First-principles data

According to SOGGA, Pt3In (I4/mmm, no. 139) has a c13 of 212.2 GPa, a c33 of 288.6 GPa, a c44 of 82.39 GPa, a polycrystalline Poisson's ratio ν (Hill average) of 0.378, a polycrystalline longitudinal elastic wave velocity vl of 4.153 km s⁻¹ and a transverse sound velocity vt of the polycrystalline aggregate of 1.838 km s⁻¹. According to r²SCAN, Sn2Si4C5Ge (Pmm2) has a V/N of 13.5 A^3/atom. According to AM05, TiMoCo6 (P-6m2, no. 187) (pressurized to 16 GPa) has a density of states within about 0.2 eV of the Fermi energy of 0.878 states/eV per atom. According to r²SCAN, Li2SrNb2O7 (I4/mmm, no. 139) (biaxial ε∥ = +1%, (001) plane) has a computed Eg^dir of 2.426 eV. According to LDA, Ga2S2Te (R-3m) (-3% biaxial strain in the (0001) plane, other dimensions held) has a density of states within about 0.2 eV of the Fermi energy of 0.252 states/eV per atom, a strain energy Es of 23.03 meV per atom and an average in-plane stress (tensile positive) of -6.219 GPa. At the r²SCAN level, SnGe3O8 (C2/m, no. 12) (uniaxially strained by +2% along [100]) shows an effective mass of electrons of 0.24 m0. At the r²SCAN level, NaRuBiSbO6 (R3, no. 146) (biaxial ε∥ = +2.4%, (0001) plane) (remark: doubtful) shows a strain energy Es of 11.56 meV per atom. At the HSE level, MgPtGa (P63/mmc, no. 194) (remark: doubtful: it includes the strain energy of another functional's geometry) shows a relative total energy (I4mm phase taken as zero) of -56.33 meV per atom.